We ran optB88-vdW//rev-vdW-DF2 on splitting of HCOOH* into HCO* and OH* on the (110) face of molybdenum with preadsorbed fluorine at 10.7 × 10¹⁴ cm⁻² (1.12 nm² cell) (remark: not checked against measurements; the layer rearranges into a higher form than its reference, and a lower one may exist; the layer has a lower arrangement that the search missed) and found that its Δ_rE for separately adsorbed species is -1.53 eV.

When the reaction Ru(C6H6)(chd)* → Ru(cyclo[CCHCHCHCHCH])(chd)* + H* on Ru(10-15) (chd: 1,3-cyclohexadiene) is calculated with rev-vdW-DF2 (remark: this method puts whole depositions too far uphill), the Δ_rE for separately adsorbed species is -1.94 eV.

We ran rev-vdW-DF2 on the O-transfer step from adsorbed HCHO to the Ir(111) surface, HCHO* → CH2* + O* (remark: not checked against measurements) and found that its Δ_rE for separately adsorbed species is -0.17 eV.

We ran ωB97M-V//r²SCAN+rVV10 on the reaction O-H* + RuO4 → O-RuO3(OH)* on amorphous SiO2 dried to 1.4 free OH per nm², with strained Si atoms exposed (1.45 nm² cell) (remark: not checked against measurements; its electronic state is in doubt; one patch of a glass that a learned potential made; the slab has a lower form) and found that its energy change of reaction from isolated reactants to adsorbed products is 0.54 eV.

We ran RPBE//rev-vdW-DF2 on the reaction iPr-amd* + HI* → HiPr-amd* + I* on Cu(111) (HiPr-amd: N,N'-diisopropylacetamidine, iPr-amd: N,N'-diisopropylacetamidinate) (remark: not checked against measurements) and found that its Δ_rE for separately adsorbed species is -1.98 eV.

When the reaction C5H7O2* + H* → Hacac at a full inhibitor layer of acetylacetone (enol) (bound by Hacac + OH* → C5H7O2* + H2O; 2.0 per nm²) on amorphous TiO2 with 4.1 OH per 100 Å² of surface (1.46 nm² cell) is calculated with optB88-vdW//r²SCAN+rVV10 (remark: r2SCAN+rVV10 missed its lab check on layers' densities and losses; one patch of a glass that a learned potential made), the reaction energy to the adsorbed products is 0.20 eV, the ΔE_rxn to the separated products is 1.81 eV and the gaseous product desorption energy is 1.61 eV.

When the surface reaction N2H4* → NH2NH* + H* over Rh(111) in the presence of 1.9 adsorbed acac groups per nm² (1.57 nm² cell, acac: acetylacetonate) is calculated with RPBE//rev-vdW-DF2 (remark: not checked against measurements), the Δ_rE for separately adsorbed species is 0.10 eV.

When the etch step *WOF + *F → WOF2(g) (the W is an adatom, and takes F from the terrace) on W(110) bearing 0.9 terrace F per nm² (1.13 nm² cell) is calculated with rev-vdW-DF2//r²SCAN+rVV10 (remark: not checked against measurements), the ΔE to the adsorbed final state, prior to desorption is 0.82 eV and the reaction energy, final state the adsorbed product in its most stable form found is 0.33 eV.